Calculated properties

r2SCAN on HSE06 geometries predicts that Li on Ga's site next to Li on Ga's site in beta-Ga2O3 (space group C2/m) (charge -1, spin 1/2, on the Ga site with 4 O at a mean 1.84 Å and the Ga site with 4 O at a mean 1.84 Å, about C2 symmetry, nucleus: Li with 4 O at 1.87 to 2.10 Å, part of the defect, 1.91 Å from the atom with the most spin, mean of 2 alike) has a ⁷Li isotropic hyperfine coupling constant of -2.17 MHz, an anisotropic ⁷Li hyperfine constant b (A∥ = a + 2b) of 1.91 MHz and an atomic spin population (Voronoi partitioning) of -0.002 electrons.